Within HSE06, a bromine-on-oxygen substitution (Br_O) in zircon-type ZrSiO4 is found to have a d_min(Br–Si), q = +1 of 2.17 angstrom, an off-center distance of the Br dopant, charge state +1 of 0.42 angstrom, a d_min(Br–Zr), q = -1 of 2.48 angstrom and an off-center distance of the Br dopant, charge state -1 of 0.32 angstrom.

Within HSE06, Br on C's site in 4H-SiC (P63mc) (on the 2b site with 4 Si neighbours at a mean 1.88 Å) (remark: this charge state isn't settled) is found to have a d_min(Br–Si), q = +3 of 2.33 angstrom, an off-center distance of the Br dopant, charge state +3 of 0.01 angstrom, a d_min(Br–Si), q = +2 of 2.32 angstrom, an off-center distance of the Br dopant, charge state +2 of 0.05 angstrom, a d_min(Br–Si), q = 0 of 2.31 angstrom and an off-center distance of the Br dopant, charge state 0 of 0.04 angstrom.